DFT results

V_O near the interfaces of SiO₂ on the two polar faces of 4H-SiC, 5.6 Å into the amorphous SiO2 from interface 2, the C face, (000-1), of 4H-SiC against SiO2, total charge 0, reaction: Si-Si + H2O → Si-OH + H-Si by DFT-r2SCAN (remark: one path at one site in one model; an end point may not be fully relaxed; only H's modes are counted; not checked against measurements) -> ZPE correction to the forward barrier (H) -0.159 eV, ZPE correction to Ea,fwd with D in place of H -0.112 eV, zero-point energy correction to the reverse barrier for hydrogen -0.092 eV, change in reverse barrier height due to zero-point energy, D case -0.065 eV, zero-point energy of the products minus that of the reactants, with hydrogen -0.067 eV, zero-point vibrational energy (ZPVE) correction to the energy of reaction, deuterium case -0.047 eV